Calculations on SrVP$_{2}$ (Cmce) with rSCAN yield a D(E) averaged from about 0.4 eV below to about 0.4 eV above E$_{F}$ of 0.499 states/eV per atom.
Calculations on Pb2STe (Pm) with DFT-PBEsol yield a volume of 30.9 Å³ per atom.